First-principles data

Calculations on an osmium dopant on an indium site (Os<sub>In</sub>) in cubic indium(III) oxide (charge +1, spin 1, on the In site with 6 O at a mean 2.18 Å, about Ci symmetry, nucleus: In with 6 O at 2.12 to 2.29 Å, 3.36 Å from the atom with the most spin, mean of 2 alike) with DFT-HSE06 yield a NQCC of ¹¹⁵In of 163 MHz, a η of 0.72, a spin-up minus spin-down electron count in the atom's Voronoi cell of 0.012 electrons, a net s-electron spin within the atom's projector augmented-wave sphere of 0.008 electrons, a p-orbital spin population in the atom's PAW sphere of 0.005 electrons and a d-projected spin magnetization within the atom's PAW sphere of 0.001 electrons.